Crystal; Symmetry; System; Method; Remark; Result
α-GaN; -; Ga self-interstitial adjacent to In on the Ga site, charge +3, atom: Ga with 4 N at 1.93 to 2.31 Å and 6 Ga at 2.38 to 2.63 Å, part of the defect; PBEsol ΔSCF on r2SCAN geometries; such values missed their lab check, which had only other elements; Ga 2p core-level shift (CLS) referenced to the ideal bulk crystal 2.57 eV
Al-Ta co-doped Pbcn HfO2 (6.25 cat.% Al, 6.25 cat.% Ta); -; clamped to the polar phase's (001) plane at -2% biaxial strain, in its own lowest orientation, one quasi-random Hf28Al2Ta2O64 cell; r2SCAN+rVV10; -; "cell volume per cation 35.48 Å3; mean biaxial stress (tension positive) -0.8 GPa"
reaction Al(iPr-amd)I2* → AlI2* + iPr-amd* on Al/Cu-terminated η2-CuAl(001) (axes b < c < a); -; iPr-amd: N,N'-diisopropylacetamidinate; harmonic transition-state theory on RPBE//rev-vdW-DF2; -; "log10 of the rate constant of the forward reaction in s⁻¹ at 200 °C 7.3; log10 of the rate constant of the forward reaction in s⁻¹ at 300 °C 8.2; log10 of the rate constant of the forward reaction in s⁻¹ at 400 °C 8.8; log10 of the site-normalized backward rate constant in s⁻¹ at unit coverages, 300 °C 4.8; log10 γ at 300 °C, γ = reaction probability per gas-surface collision -12.9"
hafnon (HfSiO4); -; interstitial H adjacent to an O vacancy, charge -1; r2SCAN; such values missed their lab check; "initial-state O 1s BE shift vs. pristine bulk (one atom, 3.0 Å from defect center) -0.23 eV; initial-state O 1s BE shift vs. pristine bulk (one atom, 3.1 Å from defect center) -0.34 eV; initial-state O 1s BE shift vs. pristine bulk (one atom, 3.2 Å from defect center) -0.32 eV; initial-state O 1s ΔBE referenced to the defect-free host (1 atom, distance to defect center 3.3 Å, algebraic minimum over 2 nonequivalent sites at that distance) -0.64 eV; initial-state ΔEB(O 1s) w.r.t. perfect crystal (one atom at r = 3.3 Å from defect center, higher-valued of 2 site types at this r) -0.40 eV; initial-state O 1s BE shift vs. pristine bulk (one atom, 3.9 Å from defect center) -0.65 eV"
α-Ge; -; vacancy adjacent to C on a lattice site, at the measured lattice, charge -1, spin 1/2, about Cs symmetry, nucleus: Ge with 4 Ge at 2.44 to 2.46 Å, 5.8 Å from the atom with the most spin, mean of 2 alike; r2SCAN on HSE06 geometries; "sensitive to the k-mesh; the isotropic part lacks core polarization"; "⁷³Ge Fermi contact hyperfine interaction -2.80 MHz; ⁷³Ge axial hyperfine parameter b (defined by A∥ = a + 2b) -1.03 MHz"
diffusion of the Ni vacancy along the Σ5 (310)[001] symmetric tilt grain boundary in fluorite NiSi2; -; -; RPBE; not checked against measurements; defect formation energy at the boundary minus that of the same defect in bulk NiSi2 -0.85 eV
(110)-stacked superlattice of perovskite-structured SrTiO3 and SrHfO3; -; 3 and 1 cation planes in turn, stress-free, space group P21, pseudocubic axes a ≤ b, single domain at 0 K and fixed strain; LDA; "the same calculation in r2SCAN+rVV10 missed its lab check; the cell is polar, so this may be a frozen ferroelectric's response; omits the quantum motion that keeps real SrTiO3 non-polar"; "isotropic average of the static dielectric tensor 79.6; static permittivity ε⊥ perpendicular to the layers 75.9; total (electronic + ionic) dielectric constant along a 99.8; static dielectric constant along b 82.9; static permittivity εc 56.1"
otherwise H-covered Si(110); -; "reaction SnH3* + H* → SnH2* + H2(g) (elimination from an adsorbed fragment; the group's H leaves with the other site's H) at two bonded surface atoms (Ge-SnH3 and Ge-H), 1.25 nm² cell"; r2SCAN+rVV10; its k-points omit Γ, so the gap may be too wide; "slab HOMO energy vs. vacuum before reaction -5.34 eV; slab LUMO energy relative to vacuum before the reaction step -3.29 eV"
NbAl3; I4/mmm; D022 structure, in uniaxial strain normal to (001), lateral lattice held; r2SCAN; "not checked against measurements; in r2SCAN an instability sets in before the peak"; "theoretical strength σth without Poisson contraction (uniaxial strain, first Cauchy stress peak) 32.1 GPa; engineering tensile strain at peak stress 24 %; ratio of theoretical strength to longitudinal modulus 0.110"
gas-phase reaction Ru(cymene) + C6H5OH → RuH(OC6H5)(cymene); -; "second reactant: a molecular model of a phenolic hydroxyl; surface modeled: an oxidised carbon mask, or a resist; cymene: p-cymene"; PW6B95-D3(BJ)//ωB97X-D3(BJ) (ωB97X-V for some structures); "not checked against measurements; the new group bends back onto the metal, which a surface may not allow"; ΔrH(298 K) -200.5 kJ/mol
the product complex of the gas-phase protolysis Sc(Me-amd)Cp2 + CH3OH → Sc(CH3O)Cp2 + HMe-amd; -; "singlet; HMe-amd: N,N'-dimethylacetamidine, Me-amd: N,N'-dimethylacetamidinate"; r2SCAN-D4//ωB97X-D3(BJ); not checked against measurements; H_rel (298 K, separated reactants as zero) -89.3 kJ/mol
a-GaZnO (Ga:Zn = 1:2); -; Zn atom (bonded to 4 O at 1.90 to 2.06 Å), defect-free, quenched sample 5; r2SCAN; "such values missed their lab check; a learned potential made the glass"; "⁶⁷Zn quadrupolar coupling constant C_Q 17.2 MHz; quadrupole asymmetry parameter η 0.63"
bare monoclinic ZrO2(001); -; ordered monolayer of the carboxylic acid C11H5F17O2 (R-COOH → RCOO* + H*, R = 1H,1H,2H,2H-perfluorodecyl, H* on a surface anion); optB88-vdW on rev-vdW-DF2 geometries; "not checked against measurements; the surface may rebuild to a lower form; a small difference, which magnifies errors; at one density or more, includes a rearrangement of the surface"; "reaction energy per additional molecule as coverage goes from 1.86 to 2.48 nm⁻² (negative if favourable) -3.3 eV; reaction energy per additional molecule as coverage goes from 2.48 to 3.73 nm⁻² (negative if favourable) -3.2 eV"
reaction H2* + Cl* → HCl* + H* on Ni-terminated δ-Ni2Si(100) (axes b < a < c) precovered with 5.7 Cl per nm²; -; 1.05 nm² cell; harmonic transition-state theory on rev-vdW-DF2; "this method missed its lab check on clean surfaces' barriers; an adsorbed state may be short-lived"; log10 of the site-normalized backward rate constant in s⁻¹ at unit coverages, 300 °C 8.3
Ge monomer on Ag(100); -; -; r2SCAN+rVV10; not checked against measurements; Ead, free-atom reference (negative for exothermic adsorption) -3.721 eV
B- and P-doped silica glass with B:P:Si = 3:2:14 (simulated as Si28B6P4O75); -; reaction Si-O + H2S → Si-SH + H-O of one molecule with one Si-O bond, at one 1.66 Å bond picked for a low transition state, with the attacked Si bonded to 4 O, and the leaving O to 1 P and 1 Si at an angle of 123° to the bond, in the product; r2SCAN+rVV10; "the glass is a bond-switching model; other bonds change too"; "atoms-in-molecules (AIM) charge on the Si undergoing attack 3.12 e; Bader charge on the leaving O atom -1.45 e; AIM charge on the sulfur atom from the reactant molecule -0.70 e; transferred-H Bader charge 0.68 e"